Simulation summary

Compound & Symmetry & Case & Method & Strain energy [meV/atom] & Average of the two in-plane principal stresses (tension taken as positive) [GPa] \\
\hline
L12 NbCo3 & Pm-3m & -3% biaxial strain in the (001) plane & PET-OMAD-S (machine-learned potential) & 24.75 & -12.51 \\
orthorhombic BiTaTe$_{4}$ & Pmn2$_{1}$ & biaxially strained by +1.6% in the (001) plane & CHGNet 0.3.0+D3(BJ) (machine-learned potential) & 0.981 & 0.291 \\